the reaction CH2C(OH)CHCO* → CH2C(O)CHCO* + H* on Pt(111)
functional: rev-vdW-DF2
length of the breaking O-H bond in the transition state: 1.40 Å
absolute value of the transition-state imaginary frequency, frozen slab: 759 cm^-1
Bader charge on the adsorbate in the transition state (net): 0.03 e
ΔE_ZPE‡ for the forward reaction: -0.16 eV

*CH3OH → *CH3O + *H on the Al/Ru-terminated RuAl(110) facet
functional: rev-vdW-DF2
length of the breaking O-H bond in the transition state: 1.27 Å
absolute value of the transition-state imaginary frequency, frozen slab: 1100 cm^-1
Bader charge on the adsorbate in the transition state (net): -0.46 e
ΔE_ZPE‡ for the forward reaction: -0.21 eV

H2O* → OH* + H* on EtCp-precovered Mo(110) (2.3 EtCp/nm²), supercell area of 1.75 nm²
functional: rev-vdW-DF2
length of the breaking O-H bond in the transition state: 1.19 Å
absolute value of the transition-state imaginary frequency, frozen slab: 1124 cm^-1
Bader charge on the adsorbate in the transition state (net): -0.38 e
ΔE_ZPE‡ for the forward reaction: -0.17 eV